DFT results

crystal; symmetry; system; method; remark; calculated band gap [eV]; experiment
trigonal Ga2TaTi3C2; P3m1; -; DFT (LDA); -; 0.00; -
orthorhombic Ge3O4; Pbam; (010) surface, 20.9 Å film; hybrid DFT (HSE06); -; 2.51; -
tetragonal PdCo2Fe3; P4/mmm; (101) surface, 10.4 Å film; hybrid DFT (HSE06); -; 0.00; -
alpha-quartz SiO2; -; -; DFT (r2SCAN); -; 6.59; band gap 8.9 eV (hexagonal, direct)
monoclinic BeMgSe2; Cm; (010) surface, 3.8 Å film; HISS; -; 4.67; -
monoclinic Nb3Ta3S8; Pm; -; DFT (LDA); -; 0.00; -
rhombohedral Cd2Mg2KAs3; R-3m; -; HISS; -; 1.13; -
hexagonal Hg3Yb; P63/mmc; -; hybrid DFT (HSE06); 4f levels left out; 0.00; -
tetragonal Ru2LaGe2; I4/mmm; (100) surface, 8.5 Å film; hybrid DFT (HSE06); -; 0.00; -
Mn2RhAuSb2; P-4m2; -; LAK; -; 0.00; -
monoclinic MoNbSe2Te2; Cm; -; HSE06+D3(BJ); -; 0.00; -
AlCu2Ba; -; slab cut parallel to the (10-10) plane, about 7 Å thick (on the ordered crystal's own axes), with Au for the outermost Cu; hybrid DFT (HSE06); -; 0.00; -
triclinic Ga3Al3N5P; P1; -; hybrid DFT (HSE06); -; 2.99; -
monoclinic Zn3Cd2SSe4; C2; -; DFT-PBEsol; -; 0.98; -
VW8; I4/mmm; (110) surface, 6.6 Å film; HSEsol; -; 0.00; -
PtSSe; P-3m1; sheet, 2 layers; HSE06+D3(BJ); -; 1.24; -